Computed values

beta-SnS (Cmcm) by rev-vdW-DF2 => density 5.190 g/cm³, mean distance to the nearest neighbour 2.604 Å, lattice constant a 4.086 Å, lattice constant b 11.52 Å, lattice constant c 4.102 Å, mean distance from the Sn site to its 5 nearest neighbours 2.847 Å [experiment: SnS (Pnma): density = 5.08 g/cm³ (288 to 298 K)]
NiIn2 (Fm-3m, cubic) by DFT-r2SCAN => density 8.155 g/cm³, mean distance to the nearest neighbour 2.671 Å, lattice constant a 6.170 Å, mean distance from the Ni site to its 8 nearest neighbours 2.671 Å